Calculated properties

Calculations on the Si-Si cleavage step of SiGe etching by aqueous HF (modeled with the SiF3-Si(SiH3)2GeH3 cluster) (3 additional explicit water molecules, 1 M etchant, associative mechanism) with LC-ωPBE-D3(BJ)/SMD//B3LYP-D4 (remark: this method missed its lab check) yield a relative Gibbs energy of the pre-reactive complex (25 °C, separated reactants as zero) of 31.6 kJ/mol, a Gibbs energy change from the separated reactants to the first intermediate (adduct) at 25 °C of 6.8 kJ/mol, a Gibbs free energy of TS2 (Si–O bond formation) relative to the separated reactants at 25 °C of 49.8 kJ/mol, a ΔG(IM2) relative to isolated reactants (adduct, T = 25 °C) of 34.2 kJ/mol, a Gibbs energy of the third transition state relative to the separated reactants (Si-Si breaks and H transfer, 25 °C) of 107.1 kJ/mol and a Gibbs free energy of the product complex relative to the separated reactants at 25 °C of -76.5 kJ/mol.
Calculations on the Mn-Mg pair (Mn_Ga–Mg_Ga) in gallium(III) nitride (charge -1, spin 2, about Cs symmetry, nucleus: Ga with 4 N at 1.93 to 1.95 Å, 3.18 Å from the atom with the most spin, mean of 2 alike) with DD-PBE0 on HSE06 geometries yield a nuclear quadrupole coupling constant (NQCC) of gallium-69 of -4.03 MHz and a N↑ − N↓ in the atom's Voronoi cell of 0.010 electrons.
With RPBE//rev-vdW-DF2, we obtain for a ScCl3 surface species on ScSi(010) with Sc and Si in the topmost layer (axis lengths c < a < b) (remark: the same calculation in rev-vdW-DF2 missed its lab check on binding energies) a G_ads (harmonic), 10 Pa, 200 °C of -1.50 eV, a G_ads (harmonic), 10 Pa, 300 °C of -1.23 eV and a G_ads (harmonic), 10 Pa, 400 °C of -0.96 eV.
Calculations on the SiH3N(CH3)2* → SiH2N(CH3)2* + H* step on Si-terminated NiSi2(111) at a CO precoverage of 7.8 nm⁻² (A = 1.15 nm²) with rev-vdW-DF2 (remark: this method missed its lab check on clean surfaces' barriers; the layer has a lower arrangement that the search missed; the layer is metastable; it binds differently on the clean surface) yield a transition-state energy relative to that on the clean surface, both referenced to the gas phase of 0.80 eV.
Calculations on a cluster of 4 indium atoms on adsorbate-free CoSi2(111) whose surface is a Si-Co-Si trilayer (most stable isomer lying flat on the surface) with r2SCAN+rVV10 yield a d_min(In-In) in the cluster of 3.79 angstrom, a d_min to surface Si of 2.90 angstrom, a cluster charge by Bader (QTAIM) partitioning of 1.51 e, a cluster-projected net spin moment, Hirshfeld scheme of 0.0 μB and a binding energy of the cluster to the surface, relative to the free cluster in the same frozen geometry (positive if bound) of 10.79 eV.
Calculations on aniline adsorbed on chlorinated α-Al2O3(0001), with 5.1 terminal Cl and 5.1 bridging OH per nm² (coverage 0.73 × 10¹⁴ cm⁻², molecular state) with ωB97M-V//r2SCAN+rVV10 (remark: not checked against measurements; distant slab atoms move, so it may depend on the cell's size; at best metastable, as a reacted form is lower in r2SCAN+rVV10) yield an adsorption energy, negative when adsorption is favourable of -0.96 eV.
With DD-PBE0 on HSE06 geometries, we obtain for the vacancy-W pair (v_O–W_Hf) in monoclinic hafnium dioxide (P21/c, monoclinic) (charge 0, spin 1, on the O site with 4 Hf at a mean 2.20 Å, about C1 symmetry, nucleus: Hf with 7 O at 2.04 to 2.25 Å, 3.4 Å from the atom with the most spin) (remark: hardly checked against measurements for such a metal; the isotropic part lacks core polarization) a ¹⁷⁷Hf Fermi contact hyperfine interaction of 11.7 MHz and a ¹⁷⁷Hf anisotropic hyperfine parameter b (A∥ = a + 2b) of 0.32 MHz.
Calculations on Sn on Ga's site next to Zn on Ga's site in beta-Ga2O3 (C2/m) (charge +1, spin 1/2, on the Ga site with 4 O at a mean 1.84 Å and the Ga site with 6 O at a mean 2.00 Å, about Cs symmetry, nucleus: Ga with 4 O at 1.83 to 1.87 Å, 4.44 Å from the atom with the most spin, mean of 2 alike) with hybrid DFT (HSE06) yield a nuclear quadrupole coupling constant (NQCC) of gallium-69 of -15.1 MHz, a η_Q of 0.87, a N↑ − N↓ in the atom's Voronoi cell of 0.001 electrons, an integrated p spin density inside the atomic PAW sphere of 0.001 electrons and an atomic d spin population ρ_d (PAW sphere) of 0.001 electrons.